DD-PBE0 on r2SCAN geometries gives an extra Ru atom in amorphous HfAl2O5 (charge +2, Fermi level at mid-gap, mean over cells' lowest sites) (remark: not checked against measurements; a learned potential made the glass; the glass settled further in some cells) a solution energy relative to a free Ru atom of -3.69 eV.

CCSD(T)//ωB97X-D3(BJ) predicts that dissociative electron attachment to gas-phase PtCl<sub>2</sub> yielding Cl⁻ and PtCl (remark: not checked against measurements) has a thermochemical threshold E<sub>th</sub>(0 K) of 0.03 eV.

r2SCAN meta-GGA predicts that the point defect H<sub>i</sub> in tungstenite (WS<sub>2</sub>) (P6<sub>3</sub>/mmc) (2H polytype, experimental lattice constants, charge state -1) (remark: such values missed their lab check, which had only other elements) has an initial-state S 2p BE shift vs. the perfect crystal (avg. of 2 atoms, 4.5 Å from defect center) of -0.44 eV and an initial-state S 2p BE shift vs. the perfect crystal (avg. of 2 atoms, 5.4 Å from defect center) of -0.41 eV.

r2SCAN meta-GGA predicts that an O atom (bonded to 2 In and 1 Zn; 3.47 Å from the defect) at an O vacancy (charge 0; the missing O was bonded to 3 In and 1 Ga; nearest metals In at 1.5 Å, Ga at 1.8 Å, In at 2.6 Å, In at 2.7 Å and Ga at 3.2 Å) in low-density non-crystalline InGaZnO<sub>4</sub> (mass density 5.53 g/cm³) (remark: such values missed their lab check; a learned potential made the glass; includes a lasting rearrangement of the glass) has a C_Q(¹⁷O) of 5.05 MHz and a quadrupolar asymmetry parameter η<sub>Q</sub> of 0.46.

r2SCAN+rVV10 gives the band of the bend of OH bonded to two Al (the 3rd highest in wavenumber of 4 such; 2 modes per cell) at the reacting site after the step O-H* + Hf(MeCp)2Me(OMe) → O-Hf(MeCp)2(OMe)* + CH4 on hydroxylated α-Al2O3(0001), with 15.3 bridging OH per nm² (1.4 nm² cell) (remark: such values missed their lab check in r2SCAN+rVV10; the product may have lower forms; less sure, as it couples to atoms that were held) a position of the band's lowest-lying mode in the harmonic approximation of 678 cm⁻¹ and an upper end of the band's harmonic frequency range of 690 cm⁻¹.

r2SCAN+rVV10 predicts that wurtzite ZnO(0001) hydroxylated with 5.6 bridging OH per nm², after adsorption of 5.5 HF per nm² (1.08 nm² surface cell) (remark: a rebuilt layer, which a real surface needn't reach; from a provisional projection; the polar slab has an unscreened field) has a mean H-O ICOHP for added H bonded to 1 O of -9.04 eV and a mean H-O bond order (ICOBI) for added H bonded to 1 O of 0.71.

r2SCAN+rVV10 predicts that a slab model of the antipolar orthorhombic Pbca HfO<sub>2</sub> (001) surface (free-standing, 6 cation layers) (10.0 × 5.2 × 5.0 Å cell setting, bare surfaces, lateral lattice parameters relaxed, areas from the unrelaxed slab) (remark: not checked against measurements; the k-mesh can miss a band edge) has an E<sub>vac</sub> − E<sub>CBM</sub>(bulk) averaged over both faces of 2.94 eV.

B2GP-PLYP-D3(BJ)//ωB97X-D3(BJ) predicts that the gas-phase ion-pair formation e⁻ + GaH(NMe2)2 → Ga(NMe2)2⁺ + H⁻ + e⁻ (remark: not checked against measurements) has a thermochemical threshold E<sub>th</sub>(0 K) of 9.05 eV.

ωB97M-V with measured sublimation enthalpies predicts that the reaction Ir(C2H4)2Cp(g) + 49/2 O3(g) → Ir(s) + 9 CO2(g) + 49/2 O2(g) + 13/2 H2O(g) (remark: this method missed its lab check) has an enthalpy of reaction at 298 K of -100.60 eV.

transition-state theory on PBE0-D3(BJ) predicts that the gas-phase reaction P(iBu)3 → PH(iBu)2 + Me2C=CH2 (remark: not checked against measurements) has a log10 k<sub>uni</sub> (s⁻¹) in the high-pressure limit at 200 °C of -18.8, a log10 k<sub>uni</sub> (s⁻¹) in the high-pressure limit at 300 °C of -13.1 and a log10 k<sub>uni</sub> (s⁻¹) in the high-pressure limit at 400 °C of -9.1.

ωB97M-V//ωB97X-D3(BJ) gives gas-phase WCl<sub>5</sub>(AsH<sub>3</sub>) fragmenting into WCl<sub>4</sub>(AsH<sub>3</sub>) and atomic chlorine (remark: not checked against measurements) a 0 K bond dissociation energy of 2.51 eV.

transition-state theory on r2SCAN-D4//PBE0-D3(BJ) gives the gas-phase reaction TeH(SMe) → Te + MeSH (remark: not checked against measurements; the saddle lies below the separated products; spin-orbit coupling is treated only roughly; the products need a change of spin) a log10 k<sub>uni</sub> (s⁻¹) in the high-pressure limit at 200 °C of 0.3, a log10 k<sub>uni</sub> (s⁻¹) in the high-pressure limit at 300 °C of 2.6 and a log10 k<sub>uni</sub> (s⁻¹) in the high-pressure limit at 400 °C of 4.1.

r2SCAN+rVV10 predicts that monoclinic (P21/c) ZrO2 with Sc on 18.8% of the cation sites and compensating vacancies on 4.69% of the O sites (stress-free, one quasi-random Zr26Sc6O61 cell) has a calculated density of 5.383 g/cm3 and an effective frequency of the polar phonons of 351 cm⁻¹.

scalar-relativistic LDA gives a pair of neutral Sn atoms in vacuum (lowest state found, referenced to the free atoms) (remark: not checked against measurements) a pair potential V(r) at r = 2.4 Å of -2.798 eV.

r2SCAN meta-GGA predicts that a Zn atom (bonded to 3 O; to 4 O without the defect; 2.76 Å from the defect) at interstitial H (charge -1; as a hydroxyl; nearest metals In at 2.4 Å, Zn at 2.5 Å, Zn at 2.6 Å, Zn at 2.8 Å and Zn at 2.9 Å) in amorphous In-Zn oxide (In:Zn = 1:3) (remark: such values missed their lab check; a learned potential made the glass; it may ionize in a larger cell; metals trap two of the electrons, and in HSE06 such forms are almost never as stable as charge +1; includes a lasting rearrangement of the glass; the sign means little, as η is near 1) has a nuclear quadrupole coupling constant C_Q of ⁶⁷Zn of -20.0 MHz and a quadrupolar asymmetry parameter η<sub>Q</sub> of 0.94.

PBEsol ΔSCF on r2SCAN+rVV10 geometries gives a C atom (in a molecule with no bond to the surface; bonded to 3 H and C; one of 2 alike) of intact adsorbed SiMe3(NEt2) on amorphous SiO<sub>2</sub> bearing 4.1 OH groups per square nanometer (0.69 nm⁻² coverage) (remark: its lab check passed, but had no case like this; one small patch, and a learned potential made the glass; the surface is metastable, as it has a lower form; at best metastable, as a reacted form is lower) a C 1s binding energy (referenced to the vacuum level of the adsorbate-free surface, calibrated to one measured line) of 290.69 eV.

r2SCAN + transition-state theory with r2SCAN vibrations gives TiSi (Pnma) (stoichiometric crystal) (remark: this method missed its lab check on diffusion in compounds; leaves out a mechanism that could be faster; a lower path may exist) an activation energy for net-transport (non-tracer) diffusion of whole formula units along the b axis at 300 °C of 5.14 eV, a base-10 logarithm of the formula-unit diffusion coefficient for net, non-tracer transport along [010], in cm²/s, at 100 °C of -69.0, a base-10 logarithm of the formula-unit diffusion coefficient for net, non-tracer transport along [010], in cm²/s, at 300 °C of -44.8, a base-10 logarithm of the formula-unit diffusion coefficient for net, non-tracer transport along [010], in cm²/s, at 400 °C of -38.1, a pre-exponential factor of the net-transport (non-tracer) diffusion coefficient of whole formula units along the b axis of 2 cm²/s and a b-axis activation volume for net diffusive transport of whole formula units (not tracer diffusion) of 1.42 atomic volumes.

r2SCAN with HSE06 band edges gives the point defect Cr<sub>Al</sub> in α-AlF<sub>3</sub> (R-3c) (remark: less sure for a partly filled d or f shell; the host's gap may be too narrow; this method missed its lab check) a (1+/0) thermodynamic transition level above the valence band edge of 2.64 eV, a donor ionization energy (1+/0) of 7.87 eV, an acceptor ionization energy (0/1-) of 8.38 eV and a (0/1-) thermodynamic transition level below the conduction band edge of 2.13 eV.

PBE0-D3(BJ)//ωB97X-D3(BJ) predicts that the gas-phase dissociative ionization e⁻ + InBr3(NHMe2) → InBr3⁺ + HNMe2 + 2 e⁻ (remark: not checked against measurements) has a thermochemical threshold E<sub>th</sub>(0 K) of 11.42 eV.

r2SCAN-D4//ωB97X-D3(BJ) predicts that the gas-phase dissociative electron attachment e⁻ + SiF2(NHtBu) → SiF2⁻ + NHtBu (remark: not checked against measurements) has a thermochemical threshold E<sub>th</sub>(0 K) of 1.99 eV.

HSE06 (relaxed in HSE06) predicts that oxygen vacancy in amorphous In–Ga–Zn–O (In:Ga:Zn = 1:3:2) (model 1 (168 atoms/cell), Fermi level at E<sub>C</sub>, reservoir ½O<sub>2</sub>) (remark: a learned potential made the glass; not checked against measurements) has a lowest defect formation energy over all sites, charge state 0 of 2.85 eV.

HSE06 on r2SCAN geometries gives an O atom (neighbours Ga at 1.94 Å (which has 4 O), Zn at 1.99 Å (4 O), Zn at 2.00 Å (4 O), Zn at 2.10 Å (4 O); 2.54 Å from the defect) at interstitial H (charge 0; as H on metal; nearest metals Ga at 1.8 Å, Zn at 2.6 Å, Zn at 2.7 Å, Ga at 2.7 Å and In at 3.1 Å) in amorphous In-Ga-Zn oxide (In:Ga:Zn = 5:1:6) (remark: a learned potential made the glass; this form is never the stable one in HSE06) an isotropic hyperfine interaction constant of the ¹⁷O nucleus of -30.9 MHz, a smallest-magnitude principal value of the ¹⁷O hyperfine tensor of -20.0 MHz, an intermediate-magnitude principal component of the oxygen-17 hyperfine interaction of -20.0 MHz and a ¹⁷O hyperfine coupling A<sub>zz</sub> (largest-magnitude principal value) of -52.7 MHz.

rev-vdW-DF2//r2SCAN+rVV10 gives EtOH adsorbed on bare α-MoO3(010) (coverage 0.77 × 10¹⁴ cm⁻², molecular state) an adsorption energy (negative if bound) of -0.30 eV.

TASK predicts that an O vacancy with added Cl near the interface of orthorhombic Hf0.5Zr0.5O2(100) on amorphous SiO2 (depth into orthorhombic Hf<sub>0.5</sub>Zr<sub>0.5</sub>O<sub>2</sub> from interface 1: 0.3 Å) (remark: one site in one model; a metastable level in HSE06; includes a wider rearrangement of the stack; the same calculation in HSE06 missed its lab check) has a trap energy above the o-Hf<sub>0.5</sub>Zr<sub>0.5</sub>O<sub>2</sub> valence band maximum, +3/+2 transition of 0.15 eV, a trap energy above the o-Hf<sub>0.5</sub>Zr<sub>0.5</sub>O<sub>2</sub> valence band maximum, +2/+1 transition of 0.11 eV, a trap energy above the o-Hf<sub>0.5</sub>Zr<sub>0.5</sub>O<sub>2</sub> valence band maximum, +1/0 transition of 4.83 eV and a trap energy above the o-Hf<sub>0.5</sub>Zr<sub>0.5</sub>O<sub>2</sub> valence band maximum, 0/-1 transition of 3.60 eV.